First-principles data

ZrAuGa (0001) surface (No. 187), terminated by a half layer of Zr over Au
functional: DFT (r2SCAN)
work function φ: 2.90 eV

IrGe4 (10-11) surface (No. 152), terminated by Ge over 2 Ge
functional: DFT (r2SCAN)
work function φ: 4.61 eV

hcp holmium (10-11) surface (No. 194), terminated by Ho over Ho
functional: DFT (r2SCAN)
work function φ: 3.17 eV
experiment: Ho (P63/mmc): work function = 3.09 eV (thermionic)

cubic perovskite monostrontium ruthenate (221) surface, terminated by RuO2 over SrO
functional: DFT (r2SCAN)
work function φ: 4.81 eV
experiment: SrRuO3 (perovskite, Pnma): work function = 5.2 eV

CaRu2As2 (103) surface (No. 139), terminated by Ru over As
functional: DFT (r2SCAN)
work function φ: 4.02 eV

TiRuGe (011) surface (No. 46), terminated by Ti over 2 Ge
functional: DFT (r2SCAN)
work function φ: 4.39 eV

ScNiSn (P-62m), (10-10) surface, ending in Sc over Ni
functional: DFT (r2SCAN)
work function φ: 3.74 eV

Sc3IrZn2 (010) surface (No. 65), terminated by Zn over Sc
functional: DFT (r2SCAN)
work function φ: 3.95 eV